DFT results

## SnLa4Te2S in Imma, no. 74, Mössbauer signal from 119Sn nuclei
r²SCAN+rVV10 results
Sn isomer shift relative to CaSnO3 or SnO2: 1.99 mm/s
quadrupole splitting ΔEQ of Sn: 0.12 mm/s
Vzz at the Sn nucleus: -1.43 ×10²¹ V/m²
Sn-site field-gradient asymmetry parameter: 0.47